{"formula": "amorphous InZnO_x (In/Zn = 1/1)", "case": "O atom (bonded to 2 In and 2 Zn; 2.72 Å from the defect) at an O vacancy (charge +2; the missing O was bonded to 4 In; nearest metals In at 2.3 Å, In at 2.5 Å, In at 2.7 Å, In at 2.8 Å and Zn at 3.1 Å)", "xc": "LAK on r²SCAN geometries", "remark": "such values missed their lab check; a learned potential made the glass; includes a lasting rearrangement of the glass", "NQCC C_Q for ¹⁷O [MHz]": 1.53}
{"formula": "amorphous GaZnO_x (Ga/Zn = 1/2)", "case": "O atom (bonded to 1 Ga and 3 Zn; 3.94 Å from the defect) at an O vacancy holding two H (charge +2; as one H on metal and a hydroxyl; the missing O was bonded to 1 Ga and 3 Zn; nearest metals Ga at 1.7 Å, Zn at 2.3 Å, Zn at 2.8 Å, Zn at 3.0 Å and Zn at 3.4 Å)", "xc": "LAK on r²SCAN geometries", "remark": "such values missed their lab check; a learned potential made the glass", "NQCC C_Q for ¹⁷O [MHz]": 2.55}
{"formula": "amorphous InGaO_x (In/Ga = 2/1)", "case": "O atom (bonded to 3 In and 1 Ga at 1.85 to 2.36 Å) (the higher in coupling of 2 such), no defects, quench #3", "xc": "LAK on r²SCAN geometries", "remark": "such values missed their lab check; a learned potential made the glass; the sign means little, as η is near 1", "NQCC C_Q for ¹⁷O [MHz]": 1.55}
{"formula": "amorphous InZnO_x (In/Zn = 5/1)", "case": "O atom (bonded to 4 In; 3.42 Å from the defect) at an O vacancy holding two H (charge +2; as one H on metal and a hydroxyl; the missing O was bonded to 2 In and 1 Zn; nearest metals Zn at 1.8 Å, In at 2.2 Å, In at 2.5 Å, In at 3.4 Å and In at 3.4 Å)", "xc": "HSE06 on r²SCAN geometries", "remark": "such values missed their lab check; a learned potential made the glass; the sign means little, as η is near 1", "NQCC C_Q for ¹⁷O [MHz]": 1.67}
{"formula": "amorphous InZnO_x (In/Zn = 2/1)", "case": "O atom (bonded to 3 In; 2.68 Å from the defect) at an O vacancy holding one H (charge +1; as H on metal; the missing O was bonded to 4 In; nearest metals In at 1.9 Å, In at 2.4 Å, In at 2.4 Å, In at 2.8 Å and Zn at 3.5 Å)", "xc": "r2SCAN", "remark": "such values missed their lab check; a learned potential made the glass", "NQCC C_Q for ¹⁷O [MHz]": 4.25, "quadrupolar asymmetry parameter ηQ": 0.12}
{"formula": "amorphous GaZnO_x (Ga/Zn = 5/1)", "case": "O atom (bonded to 3 Ga; 2.77 Å from the defect) at an O vacancy (charge +2; the missing O was bonded to 3 Ga; nearest metals Ga at 2.2 Å, Ga at 2.4 Å, Ga at 2.5 Å, Ga at 2.5 Å and Ga at 2.8 Å)", "xc": "HSE06 on r²SCAN geometries", "remark": "such values missed their lab check; a learned potential made the glass; includes a lasting rearrangement of the glass", "NQCC C_Q for ¹⁷O [MHz]": 5.84}
{"formula": "low-density a-InGaZnO₄ model with ρ = 4.75 g·cm⁻³", "case": "O atom (bonded to 4 Zn; 3.68 Å from the defect) at an O vacancy holding two H (charge 0; as two H on metals; the missing O was bonded to 1 In and 3 Zn; nearest metals Zn at 1.8 Å, In at 1.9 Å, Zn at 2.0 Å, Zn at 3.2 Å and Zn at 3.2 Å)", "xc": "r2SCAN", "remark": "such values missed their lab check; a learned potential made the glass; includes a lasting rearrangement of the glass", "NQCC C_Q for ¹⁷O [MHz]": -2.57, "quadrupolar asymmetry parameter ηQ": 0.36}
{"formula": "amorphous multicomponent oxide with In, Ga and Zn cations in a mole ratio of 3:1:1", "case": "O atom (bonded to 1 In, 2 Ga and 1 Zn at 1.86 to 2.50 Å), no defects, quench #8", "xc": "LAK on r²SCAN geometries", "remark": "such values missed their lab check; a learned potential made the glass", "NQCC C_Q for ¹⁷O [MHz]": 2.67}
{"formula": "amorphous In-Ga oxide (In:Ga = 1:2)", "case": "O atom (bonded to 3 Ga at 1.84 to 1.89 Å), defect-free, quenched sample 6", "xc": "r²SCAN with semicore states", "remark": "such values missed their lab check; a learned potential made the glass", "NQCC C_Q for ¹⁷O [MHz]": 5.01}
{"formula": "amorphous multicomponent oxide with In, Ga and Zn cations in a mole ratio of 1:2:1", "case": "O atom (bonded to 3 In and 1 Zn; 3.49 Å from the defect) at interstitial H (charge +1; as a hydroxyl; nearest metals In at 2.6 Å, Zn at 2.7 Å, In at 2.8 Å, Zn at 2.9 Å and In at 3.0 Å)", "xc": "HSE06 on r²SCAN geometries", "remark": "such values missed their lab check; a learned potential made the glass", "NQCC C_Q for ¹⁷O [MHz]": 4.25}
{"formula": "amorphous multicomponent oxide with In, Ga and Zn cations in a mole ratio of 2:1:2", "case": "O atom (bonded to 3 In and 1 Ga; 3.77 Å from the defect) at interstitial H (charge -1; as a hydroxyl; nearest metals Ga at 2.3 Å, Ga at 2.5 Å, Ga at 2.6 Å, Zn at 2.6 Å and In at 2.6 Å)", "xc": "r2SCAN", "remark": "such values missed their lab check; a learned potential made the glass; metals trap two of the electrons, and in HSE06 such forms are almost never as stable as charge +1; includes a lasting rearrangement of the glass", "NQCC C_Q for ¹⁷O [MHz]": 2.59, "quadrupolar asymmetry parameter ηQ": 0.38}
{"formula": "amorphous multicomponent oxide with In, Ga and Zn cations in a mole ratio of 1:3:6", "case": "O atom (bonded to 1 Ga and 2 Zn; 3.90 Å from the defect) at interstitial H (charge +1; as a hydroxyl; nearest metals Ga at 2.4 Å, Ga at 2.5 Å, Zn at 2.8 Å, In at 3.4 Å and Zn at 3.5 Å)", "xc": "r2SCAN", "remark": "such values missed their lab check; a learned potential made the glass", "NQCC C_Q for ¹⁷O [MHz]": 5.29, "quadrupolar asymmetry parameter ηQ": 0.27}
{"formula": "amorphous Ga2O3", "case": "O atom (bonded to 3 Ga; 2.62 Å from the defect) at an O vacancy (charge 0; the missing O was bonded to 3 Ga; nearest metals Ga at 1.4 Å, Ga at 1.8 Å, Ga at 2.2 Å, Ga at 2.8 Å and Ga at 3.0 Å)", "xc": "r2SCAN", "remark": "such values missed their lab check; a learned potential made the glass", "NQCC C_Q for ¹⁷O [MHz]": 5.59, "quadrupolar asymmetry parameter ηQ": 0.53}
{"formula": "amorphous multicomponent oxide with In, Ga and Zn cations in a mole ratio of 1:4:1", "case": "O atom (bonded to 1 In and 2 Ga; 3.98 Å from the defect) at an O vacancy holding one H (charge +1; as H on metal; the missing O was bonded to 1 In, 1 Ga and 1 Zn; nearest metals Ga at 1.9 Å, In at 2.1 Å, Zn at 2.2 Å, Ga at 3.5 Å and Zn at 3.6 Å)", "xc": "r2SCAN", "remark": "such values missed their lab check; a learned potential made the glass", "NQCC C_Q for ¹⁷O [MHz]": 4.50, "quadrupolar asymmetry parameter ηQ": 0.51}
{"formula": "amorphous InZnO_x (In/Zn = 1/5)", "case": "O atom (of a hydroxyl; neighbours Zn at 1.94 Å (which has 4 O), Zn at 1.97 Å (4 O), Zn at 2.40 Å (4 O); H at 1.014 Å; 1.01 Å from the defect) at interstitial H (charge +1; as a hydroxyl; nearest metals Zn at 2.3 Å, Zn at 2.4 Å, Zn at 2.5 Å, Zn at 2.6 Å and Zn at 3.1 Å)", "xc": "HSE06 on r²SCAN geometries", "remark": "such values missed their lab check; a learned potential made the glass; the sign means little, as η is near 1", "NQCC C_Q for ¹⁷O [MHz]": 3.70, "quadrupolar asymmetry parameter ηQ": 0.87}
{"formula": "amorphous multicomponent oxide with In, Ga and Zn cations in a mole ratio of 2:3:1", "case": "O atom (bonded to 1 In and 2 Ga; 3.24 Å from the defect) at interstitial H (charge +1; as a hydroxyl; nearest metals Ga at 2.5 Å, Zn at 2.6 Å, Zn at 2.8 Å, In at 2.9 Å and In at 2.9 Å)", "xc": "LAK on r²SCAN geometries", "remark": "such values missed their lab check; a learned potential made the glass", "NQCC C_Q for ¹⁷O [MHz]": 5.47}
{"formula": "amorphous InZnO_x (In/Zn = 1/2)", "case": "O atom (bonded to 2 In and 1 Zn at 1.92 to 2.08 Å), no defects, quench #5", "xc": "r²SCAN with semicore states", "remark": "such values missed their lab check; a learned potential made the glass; the sign means little, as η is near 1", "NQCC C_Q for ¹⁷O [MHz]": 4.41}
{"formula": "amorphous InGaO_x (In/Ga = 3/1)", "case": "O atom (bonded to 2 In and 1 Ga; 3.32 Å from the defect) at an O vacancy holding one H (charge +1; as H on metal; the missing O was bonded to 3 In and 1 Ga; nearest metals In at 2.1 Å, In at 2.1 Å, Ga at 2.4 Å, In at 2.6 Å and In at 3.6 Å)", "xc": "LAK on r²SCAN geometries", "remark": "such values missed their lab check; a learned potential made the glass", "NQCC C_Q for ¹⁷O [MHz]": 5.42}
{"formula": "amorphous multicomponent oxide with In, Ga and Zn cations in a mole ratio of 1:1:4", "case": "O atom (bonded to 1 In and 3 Zn; 3.17 Å from the defect) at an O vacancy holding one H (charge -1; as H on metal; the missing O was bonded to 1 In and 2 Zn; nearest metals Zn at 1.6 Å, Zn at 1.8 Å, In at 1.8 Å, Zn at 2.8 Å and In at 2.9 Å)", "xc": "r2SCAN", "remark": "such values missed their lab check; a learned potential made the glass; metals trap two of the electrons, and in HSE06 such forms are almost never as stable as charge +1", "NQCC C_Q for ¹⁷O [MHz]": -1.60, "quadrupolar asymmetry parameter ηQ": 0.24}
{"formula": "amorphous GaZnO_x (Ga/Zn = 1/5)", "case": "O atom (bonded to 4 Zn; 3.08 Å from the defect) at interstitial H (charge -1; as H on metal; nearest metals Zn at 1.6 Å, Zn at 1.7 Å, Zn at 2.4 Å, Zn at 2.4 Å and Zn at 3.0 Å)", "xc": "HSE06 on r²SCAN geometries", "remark": "such values missed their lab check; a learned potential made the glass; usually not the lowest form at this charge; the sign means little, as η is near 1", "NQCC C_Q for ¹⁷O [MHz]": 2.37}
{"formula": "amorphous GaZnO_x (Ga/Zn = 2/1)", "case": "O atom (bonded to 2 Ga and 1 Zn; to 2 Ga without the defect; 3.81 Å from the defect) at an O vacancy holding two H (charge 0; as two H on metals; the missing O was bonded to 2 Ga and 1 Zn; nearest metals Ga at 1.7 Å, Zn at 1.8 Å, Ga at 2.1 Å, Ga at 3.0 Å and Ga at 3.3 Å)", "xc": "r2SCAN", "remark": "such values missed their lab check; a learned potential made the glass", "NQCC C_Q for ¹⁷O [MHz]": -5.25, "quadrupolar asymmetry parameter ηQ": 0.87}
{"formula": "amorphous InGaO_x (In/Ga = 1/5)", "case": "O atom (bonded to 3 Ga; 2.83 Å from the defect) at an O vacancy holding two H (charge 0; as two H on metals; the missing O was bonded to 3 Ga; nearest metals Ga at 2.0 Å, Ga at 2.1 Å, Ga at 2.5 Å, Ga at 3.4 Å and In at 3.5 Å)", "xc": "r2SCAN", "remark": "such values missed their lab check; a learned potential made the glass", "NQCC C_Q for ¹⁷O [MHz]": 4.89, "quadrupolar asymmetry parameter ηQ": 0.65}
{"formula": "amorphous multicomponent oxide with In, Ga and Zn cations in a mole ratio of 5:1:3", "case": "O atom (bonded to 3 In and 1 Zn at 2.04 to 2.21 Å), no defects, quench #6", "xc": "r²SCAN with semicore states", "remark": "such values missed their lab check; a learned potential made the glass", "NQCC C_Q for ¹⁷O [MHz]": 1.86}
{"formula": "amorphous multicomponent oxide with In, Ga and Zn cations in a mole ratio of 3:2:1", "case": "O atom (bonded to 2 In and 2 Ga; 3.82 Å from the defect) at an O vacancy holding two H (charge +2; as one H on metal and a hydroxyl; the missing O was bonded to 2 In and 2 Ga; nearest metals Ga at 1.7 Å, In at 2.3 Å, In at 2.4 Å, Ga at 2.6 Å and In at 3.5 Å)", "xc": "HSE06 on r²SCAN geometries", "remark": "such values missed their lab check; a learned potential made the glass", "NQCC C_Q for ¹⁷O [MHz]": -3.18}
{"formula": "In₂O₃ in the amorphous state", "case": "O atom (bonded to 4 In; 3.10 Å from the defect) at interstitial H (charge +1; as a hydroxyl; nearest metals In at 2.4 Å, In at 2.7 Å, In at 2.7 Å, In at 2.8 Å and In at 2.8 Å)", "xc": "r2SCAN", "remark": "such values missed their lab check; a learned potential made the glass", "NQCC C_Q for ¹⁷O [MHz]": 2.07, "quadrupolar asymmetry parameter ηQ": 0.32}
{"formula": "amorphous multicomponent oxide with In, Ga and Zn cations in a mole ratio of 1:1:2", "case": "O atom (bonded to 1 In, 2 Ga and 1 Zn at 1.90 to 2.41 Å), no defects, quench #8", "xc": "r²SCAN with semicore states", "remark": "such values missed their lab check; a learned potential made the glass", "NQCC C_Q for ¹⁷O [MHz]": 2.22}
{"formula": "amorphous InZnO_x (In/Zn = 1/3)", "case": "O atom (bonded to 1 In and 3 Zn; 2.92 Å from the defect) at interstitial H (charge +1; as a hydroxyl; nearest metals Zn at 2.2 Å, Zn at 2.3 Å, Zn at 2.5 Å, Zn at 2.7 Å and Zn at 2.7 Å)", "xc": "LAK on r²SCAN geometries", "remark": "such values missed their lab check; a learned potential made the glass", "NQCC C_Q for ¹⁷O [MHz]": -1.32}
{"formula": "amorphous multicomponent oxide with In, Ga and Zn cations in a mole ratio of 5:1:6", "case": "O atom (bonded to 2 In and 2 Zn; 3.10 Å from the defect) at an O vacancy holding one H (charge +1; as H on metal; the missing O was bonded to 2 In and 2 Zn; nearest metals Zn at 2.0 Å, In at 2.1 Å, In at 2.1 Å, Ga at 3.7 Å and Ga at 3.7 Å)", "xc": "HSE06 on r²SCAN geometries", "remark": "such values missed their lab check; a learned potential made the glass; includes a lasting rearrangement of the glass", "NQCC C_Q for ¹⁷O [MHz]": 2.26}
{"formula": "amorphous multicomponent oxide with In, Ga and Zn cations in a mole ratio of 1:3:2", "case": "O atom (bonded to 2 In, 1 Ga and 1 Zn at 1.98 to 2.24 Å), no defects, quench #6", "xc": "LAK on r²SCAN geometries", "remark": "such values missed their lab check; a learned potential made the glass", "NQCC C_Q for ¹⁷O [MHz]": 2.94}
{"formula": "amorphous InGaO_x (In/Ga = 1/1)", "case": "O atom (bonded to 2 In and 1 Ga; 2.80 Å from the defect) at an O vacancy (charge +2; the missing O was bonded to 3 In; nearest metals In at 2.7 Å, In at 2.7 Å, Ga at 2.8 Å, In at 2.9 Å and In at 3.2 Å)", "xc": "HSE06 on r²SCAN geometries", "remark": "such values missed their lab check; a learned potential made the glass", "NQCC C_Q for ¹⁷O [MHz]": 4.90}
{"formula": "amorphous multicomponent oxide with In, Ga and Zn cations in a mole ratio of 10:1:1", "case": "O atom (bonded to 3 In; 3.05 Å from the defect) at interstitial H (charge +1; as a hydroxyl; nearest metals In at 2.8 Å, In at 2.9 Å, In at 2.9 Å, In at 3.0 Å and In at 3.0 Å)", "xc": "LAK on r²SCAN geometries", "remark": "such values missed their lab check; a learned potential made the glass; includes a lasting rearrangement of the glass", "NQCC C_Q for ¹⁷O [MHz]": 4.64}